Simulation summary

•Si≡O3 defect near the interface of SiO₂ on Si-strained Si₀.₅Ge₀.₅(001), 3.6 Å into the amorphous SiO2 from interface 2, total charge 0, reaction: Si-H + NH3 → Si-NH2 + H2 by RPBE (remark: one path at one site in one model; the products have a lower arrangement; not checked against measurements) => ETS − EFS 1.51 eV